First-principles data

V5Se2S2 (space group C2/m), +3.6% biaxial strain in the (001) plane | PBEsol | electronic DOS in a window of about ±0.2 eV centered on the Fermi energy: 0.701 states/eV per atom | strain energy Es: 28.88 meV per atom | average in-plane stress (σxx + σyy)/2 (tensile > 0): 8.414 GPa
ThCr2Si2-type BaPd2As2, at 1.5 GPa | r2SCAN | electronic DOS in a window of about ±0.2 eV centered on the Fermi energy: 0.425 states/eV per atom